{"formula": "Sc4NiPt2", "sg": "I4/mmm, no. 139", "xc": "r²SCAN", "density [g/cm³]": 8.24, "energy above competing phases [meV/atom]": 83, "cohesive energy [eV/atom]": 5.46, "states at Fermi level [per eV per atom]": 0.49}
{"formula": "YFeSi", "sg": "P4/nmm, no. 129", "xc": "revTPSS", "density [g/cm³]": 5.55, "states at Fermi level [per eV per atom]": 0.84}
{"formula": "ZrSe2S", "sg": "P21/m, no. 11", "xc": "r2SCAN+rVV10", "density [g/cm³]": 5.13, "energy above competing phases [meV/atom]": -14, "cohesive energy [eV/atom]": 4.95}
{"formula": "Ti4NbN4", "sg": "C2/m, no. 12", "xc": "r²SCAN", "density [g/cm³]": 5.79, "energy above competing phases [meV/atom]": 110, "cohesive energy [eV/atom]": 6.56, "states at Fermi level [per eV per atom]": 0.48}
{"formula": "Sc4SnS2", "sg": "R-3m, no. 166", "xc": "r²SCAN", "density [g/cm³]": 4.16, "energy above competing phases [meV/atom]": 144, "cohesive energy [eV/atom]": 4.97, "states at Fermi level [per eV per atom]": 0.57}
{"formula": "Ti4Re3Ni", "sg": "Im-3m, no. 229", "xc": "r²SCAN", "density [g/cm³]": 11.50, "energy above competing phases [meV/atom]": 31, "cohesive energy [eV/atom]": 6.19, "states at Fermi level [per eV per atom]": 0.79}
{"formula": "Er3Ni2Ga4", "sg": "P-6", "xc": "r²SCAN", "density [g/cm³]": 9.28, "energy above competing phases [meV/atom]": 18, "states at Fermi level [per eV per atom]": 0.41}
{"formula": "Ti2Nb2C3", "sg": "C2/m, no. 12", "xc": "r²SCAN", "density [g/cm³]": 6.25, "energy above competing phases [meV/atom]": 11, "cohesive energy [eV/atom]": 7.25, "states at Fermi level [per eV per atom]": 0.32}
{"formula": "ordered Sr0.25Ca0.75MgSi2O6", "sg": "P2, no. 3", "xc": "r2SCAN+rVV10", "density [g/cm³]": 3.44, "energy above competing phases [meV/atom]": 2, "cohesive energy [eV/atom]": 6.31}
{"formula": "ordered LiTa0.25Nb0.75O3", "sg": "R3, no. 146", "xc": "r²SCAN", "density [g/cm³]": 5.34, "energy above competing phases [meV/atom]": 1, "cohesive energy [eV/atom]": 6.22}
{"formula": "Cu2ZnGeTe2Se2", "sg": "C2, no. 5", "xc": "r2SCAN+rVV10", "density [g/cm³]": 5.86, "energy above competing phases [meV/atom]": 37, "cohesive energy [eV/atom]": 3.35}
{"formula": "tristrontium aluminate", "sg": "I4/mmm, no. 139", "xc": "r²SCAN", "density [g/cm³]": 4.83, "energy above competing phases [meV/atom]": 43, "cohesive energy [eV/atom]": 5.86}
{"formula": "MnCrTi(PO4)3", "sg": "R3c, no. 161", "xc": "r2SCAN+U", "density [g/cm³]": 3.32, "energy above competing phases [meV/atom]": -5}
{"formula": "Li8CoO6", "sg": "P63cm, no. 185", "xc": "r2SCAN+U", "density [g/cm³]": 2.51, "energy above competing phases [meV/atom]": 26}
{"formula": "Sc4PtAl", "sg": "F-43m", "xc": "r²SCAN", "density [g/cm³]": 5.22, "energy above competing phases [meV/atom]": 10, "cohesive energy [eV/atom]": 4.93, "states at Fermi level [per eV per atom]": 0.79}
{"formula": "Ca2MnWO6", "sg": "P21/c", "xc": "r2SCAN+U", "density [g/cm³]": 5.72, "energy above competing phases [meV/atom]": -17}